DFT results

Q: What does r2SCAN give for the (11-20) facet of CuPt-ordered Ga2AsP (R3m)?
A: The surface energy per unit area is 0.8 J/m2.

Q: What does r2SCAN give for the (01-1) facet of Tl2Te3O7 (P-1)?
A: The surface energy per unit area is 0.2 J/m2.

Q: What does r2SCAN+U give for the (114) surface of Cu2CdO4 (I41/amd) (remark: may be polar)?
A: The surface energy per unit area is 1.0 J/m2.

Q: What does r2SCAN give for the (01-12) facet of Hf6C (P-3m1)?
A: The surface energy per unit area is 2.1 J/m2.

Task: estimate the r2SCAN+U result for the (110) surface of SrCaMnO4 (I4mm).
Answer: surface energy per unit area 1.1 J/m2

Task: estimate the r2SCAN+rVV10 result for the (021) facet of Ba2NaO (Cmme).
Answer: surface energy per unit area 0.3 J/m2

Q: What does r2SCAN give for the (301) facet of Al4V2Sc (I4/mmm)?
A: The surface energy per unit area is 2.0 J/m2.

Q: What does r2SCAN give for the (201) facet of NbHf2Si2 (P4/mbm)?
A: The surface energy per unit area is 2.3 J/m2.

Q: What does r2SCAN give for the (110) facet of Bi5Sr3O12 (Ia-3d) (remark: perhaps lowered by a distortion)?
A: The surface energy per unit area is 0.2 J/m2.

Q: What does r2SCAN+rVV10 give for the (110) facet of ZnHgTe2 (P-4m2)?
A: The surface energy per unit area is 0.4 J/m2.

Q: What does r2SCAN give for the (110) facet of Ir5Fe3 (Cmmm)?
A: The surface energy per unit area is 2.6 J/m2.

Task: estimate the r2SCAN result for the (101) surface of CuBe2GaSe4 (I-4).
Answer: surface energy per unit area 0.7 J/m2

Q: What does r2SCAN give for the (2-1-14) surface of Ti6ON (P-31c)?
A: The surface energy per unit area is 2.3 J/m2.

Q: What does r2SCAN give for the (103) facet of tetragonal Nb2Bi2PbO9 (remark: perhaps lowered by a distortion)?
A: The surface energy per unit area is 0.8 J/m2.

Q: What does r2SCAN give for the (210) facet of CdCa3O4 (Pm-3m)?
A: The surface energy per unit area is 1.2 J/m2.

Q: What does r2SCAN give for the (102) surface of TaNbCu2Al2 (Amm2)?
A: The surface energy per unit area is 2.5 J/m2.

Task: estimate the r2SCAN result for the (031) surface of CsTlHg2Se4 (I222).
Answer: surface energy per unit area 0.2 J/m2

Q: What does r2SCAN give for the (01-12) surface of α-AlF3 (R-3c) (remark: may be polar)?
A: The surface energy per unit area is 2.7 J/m2.

Q: What does r2SCAN give for the (210) facet of ScSbTe (Pnma)?
A: The surface energy per unit area is 0.5 J/m2.

Task: estimate the r2SCAN result for the (110) facet of L12 NiFe3.
Answer: surface energy per unit area 2.4 J/m2

Task: estimate the r2SCAN result for the (0001) surface of Y3InS6 (R3).
Answer: surface energy per unit area 0.4 J/m2

Task: estimate the r2SCAN result for the (110) facet of monoclinic TaRbO3 (C2/m).
Answer: surface energy per unit area 0.5 J/m2

Task: estimate the r2SCAN+rVV10 result for the (01-11) facet of In2Bi4S9 (P-3c1) (remark: perhaps lowered by a distortion).
Answer: surface energy per unit area 0.4 J/m2

Task: estimate the r2SCAN result for the (103) facet of Ga7Cu2Ir (P4/mnc).
Answer: surface energy per unit area 0.9 J/m2